{"formula": "the reaction SiHN(C(CH3)(NCH(CH3)2))(CH(CH3)2)* → SiN(C(CH3)(NCH(CH3)2))(CH(CH3)2)* + H* on Si-terminated NiSi2(111)", "xc": "RPBE//rev-vdW-DF2", "intrinsic activation energy of the surface step, from the adsorbed reactant [eV]": 0.38}
{"formula": "amorphous InGaZnO4 film surface with an areal OH density of 6.9/nm²", "case": "reaction Mo(CO)6 → Mo(CO)5* + CO, 1.16 nm² of surface per supercell", "xc": "rev-vdW-DF2//r2SCAN+rVV10", "remark": "r2SCAN+rVV10 missed its lab check on barriers; one patch of a glass that a learned potential made; the slab has a lower form", "Ea from the adsorbed state [eV]": 1.18, "apparent barrier (transition state vs. separated reactants) [eV]": 0.56}
{"formula": "diamond cubic silicon", "sg": "No. 227", "case": "N(Si)-Pt(Si) associate, charge 0, spin 1/2, about C1 symmetry, nucleus: Si with 3 Si at 2.35 to 2.36 Å and 1 Pt at 2.37 Å, 2.37 Å from the atom with the most spin", "xc": "r2SCAN on HSE06 geometries", "remark": "this charge is never the stable one; the isotropic part lacks core polarization", "²⁹Si a_iso [MHz]": -134, "silicon-29 dipolar hyperfine coupling constant (A∥ − A_iso)/2 [MHz]": -19.0}
{"formula": "cyclo-CH(CH2CH3)CH2CH2CH2CH2CH2_ads at the Mo(110) surface", "xc": "detailed balance with unit sticking on optB88-vdW//rev-vdW-DF2", "remark": "the same calculation in rev-vdW-DF2 missed its lab check on binding energies", "log10 k_des(200 °C) in s⁻¹": 6.4, "log10 k_des(300 °C) in s⁻¹": 8.2, "log10 k_des(400 °C) in s⁻¹": 9.3}
{"formula": "the gas-phase ion-pair formation e⁻ + Hdmamp → (CH3)2NCHC(CH3)2OH⁺ + H⁻ + e⁻", "case": "parent molecule: 1-dimethylamino-2-methyl-2-propanol", "xc": "ωB97M-V//ωB97X-D3(BJ)", "remark": "not checked against measurements", "0 K thermochemical threshold energy [eV]": 8.28}
{"formula": "reaction Cr(CO)2(g) → Cr(CO)(g) + CO(g)", "xc": "CCSD(T)//ωB97X-D3(BJ)", "remark": "not checked against measurements", "bond cleavage energy at 0 K [eV]": 0.57}
{"formula": "Ca5Hg3", "sg": "No. 140", "case": "r2SCAN lattice parameters and atomic positions", "xc": "r2SCAN + spin-orbit coupling", "average carrier speed at the Fermi level [×10⁵ m/s]": 2.62}
{"formula": "gas-phase dissociation ZrCl2(OtBu)⁺ → ZrCl2 + OtBu⁺ (rearranged)", "xc": "ωB97M-V//ωB97X-D3(BJ)", "remark": "not checked against measurements", "0 K dissociation energy [eV]": 4.27}